{"formula": "trigonal MgCdSeS", "sg": "P3m1, No. 156", "case": "for T = 300 K", "xc": "r²SCAN+rVV10", "upper cut-off frequency enclosing 50% of the integrated spectral thermal conductivity κ(ω) for 100 nm grains [cm⁻¹]": 76, "upper cut-off frequency enclosing 90% of the integrated spectral thermal conductivity κ(ω) for 100 nm grains [cm⁻¹]": 170}